Calculated properties

| formula | symmetry | case | functional | nearest-neighbour O–P distance, charge state 0 [angstrom] |
|---|---|---|---|---|
| ordered InAs₀.₂₅P₀.₇₅ | P4̄3m | oxygen interstitial defect (Oᵢ), alloy with ordered site occupancies | DD-RSH-CAM | 1.56 |